Computed values

| Formula | Symmetry | Functional | Wavenumber of the lowest-lying optical phonon at the Brillouin zone centre (negative if imaginary) [cm-1] |
|---|---|---|---|
| HfZrW2Nb2 | Imm2 | SevenNet-0 (machine-learned potential) | 29.51 |